Simulation summary

## rock-salt MgO with 4 Be for Mg in 16 formula units, one quasi-random cell, (001) film at 0% biaxial strain, space group P1
r2SCAN+rVV10 results
remark: not checked against measurements
strain energy E_strain relative to the zero-stress cell: 0.0 meV per formula unit
mean in-plane stress (positive for tension): 0.0 GPa

## rutile TiO2 with 1 Mg_Ti and 1 V_O per 8-f.u. cell, lowest arrangement found, (101) film clamped to the lattice of MoO2, space group P1
r2SCAN+rVV10 results
remark: not checked against measurements; for one orientation of the dopants
strain energy E_strain relative to the zero-stress cell: 73.3 meV per formula unit
mean in-plane stress (positive for tension): 8.8 GPa
in-plane misfit strain from the basal lattice constant (tensile positive): 5.43 %
in-plane lattice-mismatch strain via c (negative if compressive): -6.75 %

## perovskite phase of SrTiO3, (110) film clamped to the lattice of SrMoO3, space group Cc
DFT (LDA) results
remark: not checked against measurements
strain energy E_strain relative to the zero-stress cell: 33.2 meV per formula unit
mean in-plane stress (positive for tension): 5.3 GPa
externally imposed biaxial lattice strain (tension taken as positive): 1.70 %

## perovskite SrTiO3 with 1 Hf for Ti in 4 formula units, (111) film at +2% biaxial strain, space group P1
r2SCAN+rVV10 results
remark: not checked against measurements; for one orientation of the dopants
strain energy E_strain relative to the zero-stress cell: 46.7 meV per formula unit
mean in-plane stress (positive for tension): 5.9 GPa

## SrTiO3 (perovskite, 8 f.u. cell, 4 Ba in place of Sr), one quasi-random cell, (001) film clamped to the lattice of SrMoO3, space group Cc
DFT-PBEsol results
remark: not checked against measurements; for one orientation of the dopants
strain energy E_strain relative to the zero-stress cell: 0.6 meV per formula unit
mean in-plane stress (positive for tension): 0.4 GPa
externally imposed biaxial lattice strain (tension taken as positive): 0.26 %

## rutile TiO2 with 2 Ga for Ti and 1 O vacancy in 8 formula units, lowest arrangement found, (001) film at 0% biaxial strain, space group Cm
r2SCAN+rVV10 results
remark: not checked against measurements
strain energy E_strain relative to the zero-stress cell: 0.0 meV per formula unit
mean in-plane stress (positive for tension): 0.0 GPa

## SrTiO3 (perovskite, 4 f.u. cell, 3 Ba in place of Sr), lowest arrangement found, (001) film at +2% biaxial strain, space group Pmm2
DFT-PBEsol results
remark: not checked against measurements; for one orientation of the dopants
strain energy E_strain relative to the zero-stress cell: 19.9 meV per formula unit
mean in-plane stress (positive for tension): 2.8 GPa

## perovskite phase of CaHfO3, (111) film at 0% biaxial strain, space group P21/c
r2SCAN+rVV10 results
remark: not checked against measurements
strain energy E_strain relative to the zero-stress cell: 11.0 meV per formula unit
mean in-plane stress (positive for tension): 1.6 GPa